Simulation summary

scandium chromium telluride ScCr5Te9 in P6_322 | r²SCAN+rVV10 | shear modulus μ: 31 GPa | elastic modulus: 78 GPa
TaMo7Ge4Si12 in I4/mmm | r²SCAN | bulk modulus B: 204 GPa
Fe3Al intermetallic in P4/mmm | r²SCAN | cell volume per atom: 12.2 A^3/atom
Cu3O2(O2) in P-1 | r²SCAN+U+rVV10 | mass density: 6.08 g cm⁻³
Ra2P2S6 in P2_1/c | r²SCAN | cell volume per atom: 27.4 A^3/atom
Y3BO6 in Cmc2_1 | r²SCAN | cell volume per atom: 12.2 A^3/atom
LaAc3O3(O2)3 in P-1, no spin | HSE | cell volume per atom: 15.8 A^3/atom
Fe5Ga3 intermetallic in Cmmm | r²SCAN | mass density: 7.98 g cm⁻³ | formation energy ΔEcp relative to the most competing phases: 27 meV atom⁻¹ | cohesion energy: 4.07 eV/atom | DOS at EF: 0.36 per eV per atom
K5Li5Tl2Ba5Zn6GeF36 in Cm | r²SCAN | calculated bandgap energy: 4.08 eV
CaSi4O9 in P2_1/c, (010) surface | r²SCAN | specific surface energy: 0.53 J/m^2
cobalt manganese oxide CoMn2O6 in P-31m | r²SCAN+U+rVV10 | largest atomic magnetic moment: 2.68 μB | saturation magnetization: 0.88 T | energy of the lowest non-ferromagnetic order relative to the ferromagnetic state: 1 meV per magnetic atom
actinium rhodium oxide Ac5Rh2O12 in C2/m | r²SCAN | enthalpy of formation: -2.75 eV/atom